Calculated properties

Task: estimate the DFT (r2SCAN) result for a Mg interstitial (Mg_i) in tetragonal HfNbO4 (I41md).
Answer: Δμ_tot of the cell upon incorporation of a single Mg atom 0.00 μ_B

Q: What does DFT (r2SCAN) give for interstitial Mg in In2Al4O9 (P-3c1)?
A: The Δμ_tot of the cell upon incorporation of a single Mg atom is 0.00 μ_B.

Task: estimate the DFT (r2SCAN) result for a Mg interstitial (Mg_i) in cubic Fe15Ir (Pm-3m).
Answer: Δμ_tot of the cell upon incorporation of a single Mg atom 0.20 μ_B

Q: What does DFT (r2SCAN) give for a Mg interstitial (Mg_i) in orthorhombic Ba2Fe6O11 (Pnnm)?
A: The Δμ_tot of the cell upon incorporation of a single Mg atom is 1.86 μ_B.

Task: estimate the DFT (r2SCAN) result for interstitial Mg in NiPdSi2 (P21/m).
Answer: Δμ_tot of the cell upon incorporation of a single Mg atom 0.00 μ_B

Task: estimate the DFT (r2SCAN) result for a Mg interstitial (Mg_i) in tetragonal Sr2Fe2OSe2F2 (I4/mmm).
Answer: Δμ_tot of the cell upon incorporation of a single Mg atom 0.00 μ_B

Task: estimate the DFT (r2SCAN) result for interstitial Mg in ThFeAsN (P4/nmm).
Answer: Δμ_tot of the cell upon incorporation of a single Mg atom 2 μ_B

Q: What does DFT (r2SCAN) give for a Mg interstitial (Mg_i) in tetragonal Co4Ni15Ge (P4/mmm)?
A: The Δμ_tot of the cell upon incorporation of a single Mg atom is -0.85 μ_B.